DFT results

Compound & Space group & Case & Method & Remark & Result \\
\hline
Mo & Im3̄m & interstitial C paired with Ti substituting for Mo, separated by 2.19 Å, 4 host atoms adjacent to both, 5 Mo around C, 108-site supercell & PBEsol on rescaled r²SCAN geometries & not checked against measurements; the interaction reaches far, so further shells and periodic images may matter & binding energy (positive for attraction) 0.187 eV \\
Al1 Ru1 & Pm3̄m & interstitial O-O pair, CsCl type structure, 108-site supercell, 2.38 Å apart, sharing 1 host neighbour, each O beside 2 Al and 2 Ru & PBEsol on rescaled r²SCAN geometries & not checked against measurements; the interaction reaches far, so further shells and periodic images may matter & binding energy (positive for attraction) -0.281 eV \\
single Sn atom on unsupported 1H-phase MoS₂ monolayer with a pore left by removing one Mo and its full shell of six S & - & - & rev-vdW-DF2 on r²SCAN+rVV10 geometries & the same calculation in r2SCAN+rVV10 missed its lab check; the empty opening is metastable & binding energy at the global-minimum site with respect to the free atom, positive if bound 7.45 eV; lowest-energy-site energy with respect to an adatom on the pristine monolayer -6.24 eV \\
Cu & Fm3̄m & interstitial B paired with interstitial C, 108-site cell, pair separation 1.56 Å, 2 common host neighbours, B with 6 and C with 6 Cu neighbours & PBEsol on rescaled r²SCAN geometries & not checked against measurements; the lone B has another site of nearly the same energy & binding energy (positive for attraction) 0.298 eV \\
Pd (single atom) / free-standing pristine 1L 1T-SnS₂ & - & - & HSE06+rVV10 on r²SCAN+rVV10 geometries & the same calculation in r2SCAN+rVV10 missed its lab check & binding energy at the global-minimum site with respect to the free atom, positive if bound 3.05 eV; E_TS − E_free atom for penetration through the sheet -0.96 eV \\
Al & Fm3̄m & interstitial H paired with interstitial N, cell with 108 lattice sites, solute–solute distance 2.70 Å, 1 bridging host atom, H 4-fold and N 4-fold coordinated to Al & DFT-r2SCAN & not checked against measurements & binding energy (positive for attraction) 0.129 eV \\
one Pd adatom on unsupported graphene with one missing C atom, under 6% biaxial tension & - & - & rev-vdW-DF2 on r²SCAN+rVV10 geometries & the same calculation in r2SCAN+rVV10 missed its lab check & binding energy at the global-minimum site with respect to the free atom, positive if bound 6.65 eV; E_TS − E_free atom for penetration through the sheet -5.41 eV; lowest-energy-site energy with respect to an adatom on the pristine monolayer -4.96 eV; energy of the penetration transition state referenced to the adatom on the pristine sheet -3.73 eV \\
one Ni atom on free-standing intact monolayer h-BN under 2% biaxial tension & - & - & rev-vdW-DF2 on r²SCAN+rVV10 geometries & the same calculation in r2SCAN+rVV10 missed its lab check & binding energy at the global-minimum site with respect to the free atom, positive if bound 1.24 eV; E_TS − E_free atom for penetration through the sheet 3.75 eV \\